Calculations on Ni-site Na (NaNi) in NiAl (nickel monoaluminide) (#221) with r²SCAN yield a QTAIM atomic charge q(Na) of 0.70 e, a Na site moment, m(Na) of 0.0 μB, a relaxation volume ΔV_rel of 9.9 Å³, a shortest sodium-aluminum distance of 2.60 Å and a shortest sodium-nickel distance of 2.87 Å.

Calculations on Na interstitial migration in CoSi2 (cobalt disilicide) (#225) with r²SCAN yield a Bader charge of Na in the lowest-energy configuration of 0.73 e, a magnetic moment of Na in the lowest-energy state of 0.0 μB, a ΔV_rel (ground state) of 12.8 Å³, a nearest sodium-silicon separation in the lowest-energy state of 2.47 Å and a nearest sodium-cobalt separation in the lowest-energy state of 2.65 Å.